Computed values

Task: estimate the r2SCAN+rVV10 result for rhombohedral MgAgBi [#160].
Answer: worst-axis resistivity scaling figure of merit ρ_0 × λ 33.8 ×10⁻¹⁶ Ω m²